AuCuSi in F-43m | vdW-DF2 (remark: doubtful) | electronic density of states near the Fermi level (within about 0.4 eV): 0.384 states/eV per atom
niobium nickel silicide NbNi9Si2 in No. 123 | optB86b-vdW | electronic density of states near the Fermi level (within about 0.4 eV): 0.531 states/eV per atom